Simulation summary

PBEsol ΔSCF on HSE06 geometries predicts that a Si atom (bonded to 1 O at 1.62 Å, 1 F at 1.64 Å and 2 Si at 2.34 to 2.38 Å; bonded to the added F; 0.4 Å into the Si0.75Ge0.25 from the Si0.75Ge0.25/SiO2 interface at the channel's upper face) at an O vacancy with added 2 F (charge 0; 0.2 Å into the Si0.75Ge0.25 from the Si0.75Ge0.25/SiO2 interface at the channel's upper face) in a stack of HfO2/SiO2 on s-Si0.75Ge0.25(001) (pseudomorphic to Si) (remark: atoms' shifts narrowly missed their lab check; one small model of the interface; the alloy is an ordered stand-in; the frozen core made Si's shifts 12% too large in test molecules) has a Si 2p CLS vs. the mean BE in the defect-free Si0.75Ge0.25 interior of 2.02 eV, a Si 2p core-level shift in the initial-state approximation, relative to the average for atoms inside the Si0.75Ge0.25 in the absence of the defect of 1.32 eV and a final-state contribution to the Si 2p binding-energy shift relative to the mean line inside defect-free Si0.75Ge0.25 of 0.70 eV.
r2SCAN ΔSCF on HSE06 geometries predicts that a Si atom (bonded to 3 C at 1.85 to 1.88 Å and 1 P at 2.18 Å; bonded to the added P; 1.4 Å into the 4H-SiC from the interface at the C face (000-1) of 4H-SiC) at a C dangling bond (backed by three Si) with P in place of the C (charge 0; 0.3 Å into the 4H-SiC from the interface at the C face (000-1) of 4H-SiC) in a stack of SiO2/4H-SiC stack with (0001) and (000-1) interfaces (remark: atoms' shifts narrowly missed their lab check; one small model of the interface; the frozen core made Si's shifts 12% too large in test molecules) has a ΔBE(Si 2p) vs. the interior average of defect-free 4H-SiC of -0.08 eV.
HSE06 ΔSCF predicts that a Si atom (bonded to 3 O at 1.61 to 1.63 Å and 1 Si at 2.34 Å; 4.0 Å from the defect's centre; 0.6 Å into the amorphous SiO2 from the interface) at a Si dangling bond (backed by three O) (charge 0; spin moment 1 μB; 1.2 Å into the amorphous SiO2 from the interface) in a stack of SiO2/Si(111) stack (structure 2) (remark: atoms' shifts narrowly missed their lab check; one small model of the interface; the mean of any spin-split line; the frozen core made Si's shifts 12% too large in test molecules; includes this model's interface dipole) has a Si 2p binding energy shift with respect to the average in the interior of defect-free silicon of 2.57 eV.
PBEsol ΔSCF on HSE06 geometries predicts that a Si atom (bonded to 2 O at 1.65 to 1.66 Å and 2 Si at 2.30 to 2.32 Å; 2.5 Å from the defect's centre; 0.8 Å into the Si0.5Ge0.5 from the interface) at interstitial H (charge -1; 3.3 Å into the Si0.5Ge0.5 from the interface) in a stack of SiO2/Si0.5Ge0.5(001) strained to Si (remark: atoms' shifts narrowly missed their lab check; one small model of the interface; the alloy is an ordered stand-in; the frozen core made Si's shifts 12% too large in test molecules) has a Si 2p CLS vs. the mean BE in the defect-free Si0.5Ge0.5 interior of 0.86 eV, a Si 2p core-level shift in the initial-state approximation, relative to the average for atoms inside the Si0.5Ge0.5 in the absence of the defect of 0.16 eV and a final-state contribution to the Si 2p binding-energy shift relative to the mean line inside defect-free Si0.5Ge0.5 of 0.70 eV.